DFT results

Cr2Si2O7 (space group C2/m), point defect Sn_Cr, 1-in-6 replacement
functional: DFT (PBEsol)
remark: not the ground state; doubtful
calculated largest gap near EF: 0.361 eV

NbMn4In (space group F-43m), point defect Pb_In, 1-in-4 replacement
functional: DFT (PBEsol)
cell length a: 6.800 Å
average of the 16 shortest interatomic distances from the doping site: 2.869 Å
relative variation of the volume per atom: 0.767 %

TeSe3O8 (space group Pm)
functional: evGW@r2SCAN
median ħω of optical transitions: 9.223 eV

BiSbSTeSe (space group Cm)
functional: SCAN
harmonic average of the effective mass of holes over crystal directions: 0.851 m0

InSnI3 (001) surface (space group C2/m), film 11.6 angstroms in thickness
functional: HSE06 hybrid DFT
average nearest-neighbor distance: 3.097 Å
separation of the film's two opposite outermost atomic planes: 9.302 Å
minimum nearest-neighbour distance: 2.887 Å

TaAsTe (100) surface (space group Immm), film 5.4 angstroms in thickness
functional: r2SCAN meta-GGA
near-Fermi-level density of states (DOS, window half-width ≈ 0.2 eV): 0.498 states/eV per atom

Mg2Cd2Se3Te (space group C2), point defect Cu_Cd, Cu doping level: 25%
functional: LDA+SOC
calculated largest gap near EF: 0.970 eV
calculated energy of the lowest unoccupied state relative to the highest occupied state: 0.000 eV

Mg3HfTi2N6 (space group C2/m), point defect Si_N (site 2 of 2), 1-in-18 replacement
functional: DFT (PBEsol)
remark: doubtful
net spin magnetization integrated over the cell: 0.117 μB
highest spin magnetic moment among all atomic sites: 0.032 μB

CoNiW2P4 (10-10) surface (space group P-3m1), film 8.6 angstroms in thickness
functional: HISS
electron work function: 5.22 eV

MgPt3 (space group Cmmm), point defect Ag_Pt (next to 4 Mg and 8 Pt), Ag doping level: 4.17%
functional: HSE06 hybrid DFT
near-Fermi-level density of states (DOS, window half-width ≈ 0.4 eV): 0.494 states/eV per atom

YNi4As2 (space group P42/mnm)
functional: r2SCAN meta-GGA
cell length a: 7.213 Å
c-axis length: 3.732 Å
density ρ: 8.098 g/cm3
average nearest-neighbor distance: 2.449 Å
minimum nearest-neighbour distance: 2.379 Å

Sc3In3Ga2N8 (space group C2/m), neutral In vacancy (site 1 of 2), 48-atom cell
functional: r2SCAN meta-GGA
net spin magnetization integrated over the cell: 3 μB
highest spin magnetic moment among all atomic sites: 0.502 μB

Mn3WO6 (space group R3), Au substituting for Mn (site 2 of 3), 1 in 12
functional: r2SCAN meta-GGA
cell length a: 5.294 Å
c-axis length: 14.20 Å
average of the 6 shortest interatomic distances from the doping site: 2.528 Å
relative variation of the volume per atom: 1.644 %

alpha-Cs2CdI4 (space group P21/m)
functional: HSE06 hybrid DFT
calculated largest gap near EF: 3.881 eV
calculated energy of the lowest unoccupied state relative to the highest occupied state: 3.881 eV

Sc2TiZnN (space group P2/m), Al substituting for Zn, 1 in 6
functional: r2SCAN meta-GGA
near-Fermi-level density of states (DOS, window half-width ≈ 0.4 eV): 0.509 states/eV per atom

Ca3IrAl3Si2 (space group P-62m), (10-10) surface, 17.8 Å film
functional: rev-vdW-DF2
remark: doubtful: it includes the strain energy of another functional's geometry
surface energy γ: 1.19 J m⁻²

Ta2Rh3 (010) surface (space group Fdd2), film 6.6 angstroms in thickness
functional: DFT-LDA
remark: doubtful: it includes the strain energy of another functional's geometry
surface energy γ: 3.35 J m⁻²

LiLuRhSb (space group Imm2)
functional: r2SCAN meta-GGA
cell length a: 4.618 Å
unit-cell edge length b: 4.620 Å
c-axis length: 6.530 Å
density ρ: 9.694 g/cm3
average nearest-neighbor distance: 2.827 Å
average distance from Li to its 8 nearest neighbors: 2.828 Å

Mg2HgZn2Se5 (space group I-4m2), I substituting for Se (next to 4 Mg), 1 in 25
functional: DFT (PBEsol)
energy of substitution: 1.31 eV

Cu5Zn2Al (space group I4/mmm), (100) surface, 5.6 Å film
functional: PET-MAD-S 1.6 (machine-learned potential)
surface energy γ: 1.61 J m⁻²

La2LuScO6 (11-20) surface (space group P3m1), film 7.4 angstroms in thickness
functional: sX-LDA
calculated bandgap energy: 4.00 eV

Ti5CrRh4 (110) surface (space group P4/mmm), film 8.4 angstroms in thickness
functional: DFT (PBEsol)
electron work function: 4.36 eV

AlPSe3 (space group R3), sheet, 1 ML
functional: vdW-DF3-opt2
remark: doubtful
E_vac − E_CBM: 4.12 eV

TiSn3S4Se4 (space group C2), neutral Cu interstitial, 24-atom cell
functional: DFT-LDA
calculated energy of the lowest unoccupied state relative to the highest occupied state: 0.000 eV